First-principles data

compound, symmetry, case, functional, remark, result
RhRuMgSi, "F-43m, no. 216", "(110)-oriented surface, 12.6 Å thin film", HSE06, doubtful, DOS near E_F (about ±0.2 eV) 0.293 states/eV per atom
CrMn2GeN, "I4/mcm, no. 140", -, PBEsol, doubtful, atomic volume 10.5 A^3/atom
AuMn4C2As, "P-6m2, no. 187", "substitutional iron impurity at the manganese site (FeMn) (site 1 of 2), 1 out of 16", r2SCAN+rVV10, -, DOS near E_F (about ±0.4 eV) 0.436 states/eV per atom; degree of spin polarisation around E_F -15.46 %; total magnetic moment per cell 39.49 μB; maximum atom-resolved spin moment 2.805 μB
FrYO2, P63/mmc, "(11-20) surface, 7.1 Å film", HISS, -, calculated smallest valence-to-conduction band gap at the same k-point 3.378 eV
Ti2GaN, P63/mmc, -, WC+SOC, -, DOS near E_F (about ±0.4 eV) 0.435 states/eV per atom
ordered Mg0.5Zn0.5FePd6, "I4/mmm, no. 139", -, PBEsol+DMFT, -, largest persistent d-electron local moment in the paramagnet 2.897 μB; instantaneous d-shell moment (maximum over sites) 3.020 μB
Rh2NiGe, Fm-3m, -, r2SCAN, -, E_form -0.32 eV atom⁻¹
NiPtF2, "R-3m, no. 166", "neutral platinum-on-nickel antisite defect (PtNi), 36-site supercell", r2SCAN, -, DOS near E_F (about ±0.4 eV) 0.453 states/eV per atom; degree of spin polarisation around E_F -41.37 %; total magnetic moment per cell 18.8 μB; maximum atom-resolved spin moment 1.710 μB
V3S4, "C2/m, no. 12", -, HSE06, not the ground state; doubtful: it includes the strain energy of another functional's geometry, E_form -1.31 eV atom⁻¹
MoW2Ta, "Immm, no. 71", -, PBEsol, -, "DOS near E_F (about ±0.2 eV) 0.404 states/eV per atom; ⟨v_F⟩ 7.705 10⁵ m/s; G_Hill 128.7 GPa; modulus of elasticity (Hill average) 335.5 GPa; Hill-averaged Poisson ratio 0.304; speed of sound (longitudinal, polycrystalline) 5.223 km s⁻¹"
Zr3Ni4As2Sb2, I-42m, -, PBEsol, -, atomic volume 18.4 A^3/atom
In5Ir, "I4/mcm, no. 140", "(100)-oriented surface, 7.1 Å thin film", optB88-vdW, -, DOS near E_F (about ±0.2 eV) 0.490 states/eV per atom